* low-density amorphous structure of InGaZnO$_{4}$ at 4.75 grams per cubic centimetre, O atom (neighbours Ga at 1.81 Å (which has 4 O), Ga at 1.86 Å (4 O), In at 2.08 Å (5 O)), defect-free, quenched sample 4, 1 eV broadening, energy scale calibrated to ZnO's measured peak: r²SCAN with a full core hole (remark: such values missed their lab check; a learned potential made the glass) O K-edge absorption onset at a cross section of 0.25 Mb 532.64 eV, E$_{centroid}$ (O K-edge XAS, 528–548 eV) 538.70 eV, O K-edge XAS peak position (1st of 3 peaks) 535.8 eV, O K-edge absorption peak energy (2nd of 3 peaks) 539.1 eV, O K-edge XANES peak position (peak 3 of 3) 544.8 eV